Calculated properties

We ran DFT (PBEsol) on wz-AlN with a cation-site B concentration of 4.17% ((0001) growth plane, +2% biaxial strain, disorder represented by a single quasi-random Al46B2N48 supercell) (remark: not checked against measurements) and found that its open-circuit longitudinal sound velocity along the c axis is 10.45 km/s.

When wurtzite Al0.67Sc0.33N with C on 4.17% of the anion sites and O on 4.17% of the anion sites (stress-free, one quasi-random Al32Sc16C2N44O2 cell) is calculated with hybrid DFT (HSE06), the open-circuit longitudinal sound velocity along the c axis is 8.84 km/s.